First-principles data

r2SCAN run on PbCu(OH)₄·H₂O (P1) finished: largest atom-resolved magnetic moment = 0.67 μ_B, volume magnetization μ0M = 0.00 T, magnetic energy difference ΔE = E_other − EFM (lowest-energy other order) = -1 meV per magnetic atom